First-principles data

DFT (PBEsol) gives tetragonal CoFe6Si (space group #123) a unit-cell edge length a of 3.941 angstrom, a lattice constant c of 5.548 angstrom, a density ρ of 8.134 g/cm^3, a mean distance to the closest neighbouring atom of 2.410 angstrom, a smallest first-neighbour distance of silicon of 2.409 angstrom and a longest Si bond length in the first coordination shell of 2.409 angstrom.

DFT (PBEsol) gives orthorhombic PdCo2Ti3Si3 (space group #38) an E_form of -0.86 eV per atom.

MACE-MPA-0 (machine-learned potential) gives tetragonal Pb2CoV5 (space group #115) an E_form of 0.27 eV per atom.

r2SCAN+rVV10 gives monoclinic C10H12N2 (space group #14) (at 1 GPa) a directional harmonic mean hole mass ⟨1/mh*⟩⁻¹ of 1.637 m₀.

DFT (PBEsol) predicts that Rb2KCu3Bi2 (space group R-3m) (remark: doubtful) has an average ε∞ of 9.036 and a mean long-wavelength refractive index of 3.006.

rMS-RPBEl gives trigonal ZnO (zinc oxide) (space group #156) a calculated VBM–CBM gap of 0.77 eV. Experimentally, ZnO (phase not stated) has a band gap of 3.37 eV (intrinsic ZnO).

DFT (LDA) gives orthorhombic HRhS2 (space group #31) (remark: doubtful) a directional harmonic mean hole mass ⟨1/mh*⟩⁻¹ of 0.792 m₀.

SOGGA11 predicts that Fe5Co2Ni (space group P4/mmm) has a mean density of states in a window of roughly ±0.4 eV centred on EF of 1.088 states/eV per atom, a DOS spin polarization near EF of -46.64 % and a highest spin magnetic moment among all atomic sites of 2.550 μ_B.

r2SCAN-L gives monoclinic Tl4HClBr2 (space group #10) a cell volume per atom of 31.9 Å3/atom.

SevenNet-0 (machine-learned potential) predicts that Ir7Zn (space group Fm-3m) has a bulk modulus K of 293 GPa.

TPSS predicts that Pb2SnMg2Se5 (space group I4mm) has a directional harmonic mean hole mass ⟨1/mh*⟩⁻¹ of 0.228 m₀.

HLE17 gives HfZrS3Se (space group Cm) (remark: doubtful) a CBM effective mass of 0.76 m₀.

DFT (PBEsol) gives Co3Ge2 (space group P4/mmm) a cell volume per atom of 11.6 Å3/atom.

PBEsol0 gives monoclinic GaAl3Hg2Te8 (space group #5) a calculated direct gap Eg,dir of 2.456 eV.

r2SCAN+D3(BJ) gives triclinic C46H44N6Se2 (space group #2) an E_form of -0.01 eV per atom.

DFT (r2SCAN) gives AgSc2AsSe2 (space group I-4m2) a calculated direct gap Eg,dir of 1.862 eV.